Simulation summary

compound; symmetry; case; functional; remark; result
Y6Si2PTe3; C2/m; neutral interstitial C atom (C_i), 36 atoms/cell; r2SCAN; -; max. displacement of host atoms 0.259 angstrom
(101) VRh surface; P4/mmm; d_slab = 10.8 Å; PBEsol; doubtful: the cells may differ in a second way, such as a distortion that only some of them made, so their differences needn't come from the stated change; workfunction 4.55 eV
Sr2MgS3; P-3m1; (10-10) surface, 7.0 Å film; LDA; -; electron affinity (EA) 2.60 eV
(100) Nb6NiCu surface; I4/mmm; d_slab = 4.6 Å; HISS; doubtful: it includes the strain energy of another functional's geometry; surface energy γ 2.26 J m⁻²
zinc tungstate; P2/c; As on the Zn site (AsZn), substituted fraction x = 1/4; r2SCAN; -; "cell spin magnetic moment 1 μ_B; largest single-site spin moment (m_max) 0.227 μ_B"
(110) Ti3Rh2Pd surface; P4/mmm; d_slab = 8.2 Å; HSE06; -; average DOS within approximately ±0.2 eV of the Fermi level 0.661 states/eV per atom
NbPt5Pd2; I4/mmm; neutral vacant Pt site (VPt) (next to 4 Nb and 8 Pt), 32-atom supercell, elemental reference states; HSE06; doubtful: it includes the strain energy of another functional's geometry; ΔE_f 1.38 eV
magnesium metasilicate; Imm2; F on the O site (FO) (site 1 of 4), substituted fraction x = 1/18; LDA; doubtful: it includes the strain energy of another functional's geometry; substitution energy E_sub 2.98 eV